Calculated properties

We ran DFT (PBEsol) on trigonal MgCdHgTe3 (P3m1) and found that its directional harmonic mean hole mass ⟨1/mh*⟩⁻¹ is 0.088 mₑ, its polycrystalline shear modulus in the Voigt-Reuss-Hill approximation is 13.14 GPa, its aggregate Young's modulus Y (VRH) is 35.50 GPa, its elastic tensor component C11 is 62.17 GPa and its elastic tensor component C12 is 31.73 GPa.
When monoclinic Ta3WO8 (P2/m) is calculated with PET-OMat-S (machine-learned potential) (remark: doubtful: it relaxed to a cell whose proportions differ from the given one's by over 8%; without LO-TO splitting), the highest phonon wavenumber at q = 0 (without LO–TO splitting) is 768 1/cm.
When Ti3Co3GeSi2 (P-6) (-1.2% uniaxial strain along [1-100]) is calculated with PET-OMat-S (machine-learned potential), the E_strained − E_unstrained is 1.272 meV/atom and the uniaxial tensile stress (negative in compression) is -2.552 GPa.
When trigonal Co2NiCu3 (P-3m1) is calculated with EAM (force field), the polycrystalline shear modulus in the Voigt-Reuss-Hill approximation is 60.94 GPa, the aggregate Young's modulus Y (VRH) is 160.5 GPa, the elastic tensor component C11 is 258.4 GPa, the elastic tensor component C12 is 107.5 GPa, the elastic tensor component C13 is 80.83 GPa and the elastic tensor component C33 is 258.1 GPa.